{"compound": "O7 Sr2 Ta2", "space_group": "C2/m", "system": "Cl_O center (3-fold site), sublattice concentration 1/21", "method": "HISS", "remark": "doubtful: differences from other cells or methods may come from unequal k-meshes, smearings or other settings", "largest atomic spin magnetic moment [Bohr magnetons]": 0.264}
{"compound": "Fe1 Mo1 Ni1 Rh1 (100) surface", "space_group": "I-4m2", "system": "d_slab = 9.1 Å", "method": "SCAN+rVV10", "remark": "doubtful", "mean density of states in a window of roughly ±0.2 eV centred on EF [states/eV per atom]": 0.834, "spin polarization around the Fermi energy [%]": -17.53, "largest atomic spin magnetic moment [Bohr magnetons]": 3.135}
{"compound": "Cr2 Mn1 Se4", "space_group": "P-1", "system": "neutral V_Mn center, supercell of 28 atoms", "method": "DFT (PBEsol)", "remark": "doubtful: the moment doesn't fit the electron count, so bands are partly filled on this k-mesh", "net spin magnetic moment per cell [Bohr magnetons]": 3.349, "largest atomic spin magnetic moment [Bohr magnetons]": 3.876}
{"compound": "Br4 I2 K2 Ti1 (001) surface", "space_group": "C2/m", "system": "d_slab = 6.2 Å", "method": "TPSS", "valence band maximum below the vacuum level [eV]": 6.05}
{"compound": "Pb3 Se2 Sn2 Te3 (100) surface", "space_group": "C2/m", "system": "d_slab = 6.4 Å", "method": "SevenNet-0 (machine-learned potential)", "surface formation energy [J/m²]": 0.25}
{"compound": "O9 Pb1 Ti8", "space_group": "R3m", "system": "pair arrangement: intermediate", "method": "r2SCAN meta-GGA", "mean density of states in a window of roughly ±0.4 eV centred on EF [states/eV per atom]": 0.289, "pair binding energy (negative = bound) [eV]": -0.829}
{"compound": "O3 Te1", "space_group": "C2/m", "system": "sheet, 1 ML", "method": "HSE06+D3", "average distance from each atom to its closest neighbor [Å]": 1.932, "out-of-plane distance between the outermost atoms [Å]": 2.144, "lattice constant a [Å]": 5.141}
{"compound": "Cd1 Hg2 Te3", "space_group": "Cc", "method": "DFT (PBEsol)", "volume per atom [Å³/atom]": 34.4}